First-principles data

rearranged form of fluorinated wurtzite ZnO(10-10), with F, recoil ejection of O from the surface, kick along the outward normal to the O atom, which has 3 O-Zn bonds to the surface and lies 1.73 Å below the highest atom, 1.34 nm² cell at 0 K, one trajectory after a recoil of 7.284 eV by r2SCAN molecular dynamics → atomic-sphere magnetic moment of the O at t = 5.88 fs 0.00 Bohr magnetons, atomic-sphere magnetic moment of the O at t = 12.64 fs 0.00 Bohr magnetons, atomic-sphere magnetic moment of the O at t = 20.09 fs 0.47 Bohr magnetons, atomic-sphere magnetic moment of the O at t = 32.65 fs 1.29 Bohr magnetons, atomic-sphere magnetic moment of the O at t = 49 fs 1.43 Bohr magnetons, atomic-sphere magnetic moment of the O at t = 70 fs 1.54 Bohr magnetons
Si(110) surface with each topmost Si atom bonded to one H atom, etch step (*Si)(*SiH)2Si• + CH3Cl(g) → (*Si)(*SiH)2SiCl + CH3(g) (the dangling bond taking Cl from CH3Cl), supercell cross-section 1.25 nm² by r2SCAN+rVV10 (remark: its k-points omit Γ, so the gap may be too wide) → lowest unoccupied orbital energy ε_LUMO of the slab relative to E_vac (post-step, any volatile product removed) -3.39 eV
wurtzite GaN, lithium–tin defect pair (LiGa–SnGa), charge 0, spin 1/2, about C1 symmetry, nucleus: Ga with 4 N at 1.92 to 1.95 Å, 1.95 Å from the atom with the most spin by DD-PBE0 on HSE06 geometries → nuclear quadrupole coupling constant (NQCC) of gallium-69 14.0 MHz, atomic spin population (Voronoi partitioning) -0.004 electrons
Ge(110) surface with each topmost Ge atom bonded to one H atom, etch step (*Ge)Ge(OH)3 + H2O(g) → *GeH + Ge(OH)4(g) (H2O breaking the last Ge-Ge back bond; once the site has reacted with 2 H2O), supercell cross-section 1.36 nm² by r2SCAN+rVV10 (remark: may include the relief of strain in an etched pit; other bonds change too) → product Ge-H bond length (new bond) 1.54 Å
gas-phase reaction Ta(SiH3)Cl4 → TaCl4 + SiH3 by a collision-limit estimate on PBE0-D3(BJ) (remark: not checked against measurements) → upper-bound log10 k(p→∞) at 200 °C, with k in s⁻¹ -2.1, upper-bound log10 k(p→∞) at 300 °C, with k in s⁻¹ 1.4
hydroxylated anatase TiO₂(001) at a terminal OH coverage of 4.7 nm⁻², O atom (bonded to C and Si, and to Ti of the surface; one of 2 alike) of intact adsorbed Si(nPr)(OMe)3, at a coverage of 0.78/nm² by r2SCAN ΔSCF on r2SCAN+rVV10 geometries (remark: not checked against measurements; the real surface's full reconstruction is left out) → core-level O 1s binding-energy shift (relative to O bonded to C and Si in gaseous Si(nPr)(OMe)3) -0.18 eV, initial-state part of the O 1s shift (relative to O bonded to C and Si in gaseous Si(nPr)(OMe)3) 1.67 eV, final-state (screening) part of the O 1s shift (relative to O bonded to C and Si in gaseous Si(nPr)(OMe)3) -1.85 eV
dissociation of adsorbed Al(CH₃)₂Cl₂ into adsorbed Al(CH₃)Cl₂ and CH₃ on Al/Cu-terminated η2-CuAl(001) (axis setting b < c < a) by RPBE//rev-vdW-DF2 (remark: this method puts whole depositions too far uphill) → reaction energy relative to isolated adsorbed species, without coadsorbate interactions -0.50 eV
monoclinic HfO₂ in P2₁/c, No. 14, indium–titanium defect pair (InHf–TiHf), most favourable atomic arrangement for each defect charge by DD-r2SCAN (remark: the pair may not be bound; its two charges lie on unlike sites or axes; not checked against measurements) → (-2/-3) triple acceptor level above the valence band 5.92 eV, pressure coefficient of the energy separation from the VBM up to the (-2/-3) level 41 meV/GPa, d(EC − ET)/dp, -2/-3 level -33 meV/GPa
wurtzite AlN, platinum replacing aluminum (PtAl), uncharged, 3 unpaired e⁻ by PBEsol (partly with r2SCAN force constants) + T-matrix (remark: not checked against measurements; leaves out scattering by the defect's spin or reorientation) → lowest resonant phonon-scattering frequency, sharp or broad, from the scattering phase shifts 2.0 THz
fluorinated (111) face of bixbyite-structured In₂O₃ carrying 3.4 bridging fluorine atoms per square nanometer, surface O atom (bonded to H and 3 In; donating an H bond to O; 0.9 Å below the adsorbate-free surface's top heavy atom) beside reacted acetylacetone (enol) (split into C5H7O2 (on In) and H (on O)), at a coverage of 0.56/nm² by PBEsol ΔSCF on r2SCAN+rVV10 geometries (remark: its lab check passed, but had no case like this; other products may be lower) → BE(O 1s) relative to E_vac of the surface prior to adsorption (single-line experimental calibration) 537.54 eV, O 1s chemical shift referenced to the substrate's own O 1s line 1.95 eV
monoclinic ZnGaInO₄ in P2/m, No. 10, lithium–nitrogen defect pair (LiZn–NO), ordered-cation cell, O site, neighbours 2 Ga + 2 Zn, d_avg = 2.03 Å, M = 0 μB (q = 0), M = 1 μB (q = -1), metastable at q = 0 by HISS (remark: one charge is never the lowest (negative U); a lower electronic state was found; such values missed their lab check) → classical (Franck-Condon) emission energy for radiative electron capture at charge 0 2.53 eV, vertical valence-band-to-defect transition energy, initial charge 0 1.51 eV
an O vacancy near the interface of HfO2 on Si(001), 6.5 Å into the amorphous HfO2 from interface 1, the upper (001) face of Si against HfO2, total charge +2, reaction: H in the O vacancy + H on a nearby anion → the vacancy + H2 by HISS (remark: one path at one site in one model; the end was held apart, and is no minimum; the H2 is bound to the site; not checked against measurements) → reaction energy, ΔE 1.18 eV
I loss from AlI₃* to give AlI₂* and I* on the Al-terminated (110) facet of Al₃Ti already carrying 8.6 Br adatoms per nm², cell cross-section 1.4 nm^2 by optB88-vdW//rev-vdW-DF2 (remark: the same calculation in rev-vdW-DF2 missed its lab check on clean surfaces' barriers; the layer has a lower arrangement that the search missed; the surface itself rearranges; counts from the reactant's rearranged layer; the top may be too high, as its layer is in a higher form than the reactant's; may include a further rebuilding of the surface) → ETS − E(gas-phase reactant) 0.72 eV
gaseous BMe2(OPh), name: dimethyl(phenoxy)borane by ωB97X-D3(BJ) → B Hirshfeld charge 0.23 e, net Hirshfeld charge of each methyl (CH3) ligand -0.06 e, Hirshfeld charge on the phenoxo ligand -0.10 e
zinc-blende GeSi in F4̄3m, No. 216, gold replacing germanium (AuGe), ordered approximant, net defect charge +1 e, 1×10²⁶ defects/m³, e-ph scattering omitted by PBEsol (partly with r2SCAN force constants) + T-matrix and Boltzmann transport (remark: the same calculation in r2SCAN missed its lab check on dopants that give free carriers; rough, as its electronic state depends on the k-points; the real, disordered material conducts heat much less well; the force constants are rough) → thermal conductivity (lattice part, 200 K) 26.1 W m⁻¹ K⁻¹, thermal conductivity (lattice part, 400 K) 17.9 W m⁻¹ K⁻¹, thermal conductivity (lattice part, 600 K) 14.3 W m⁻¹ K⁻¹
4H-SiC, phosphorus–carbon defect pair (P_C–Cᵢ), C(h) site, total magnetization 0 μ_B (q = +3) and 1 μ_B (q = +2), metastable structure at q = +2 by r2SCAN (remark: it has rearranged away from the named sites; the pair isn't bound at some charges; such barriers missed their lab check, and real ones can be far lower) → nonradiative electron capture barrier in the Marcus approximation, charge state +3 before capture 0.17 eV, classical h⁺ capture barrier (CCD curve crossing, q_initial = +2) 0.06 eV, activation barrier for capture of a hole at charge +2, Marcus model 0.11 eV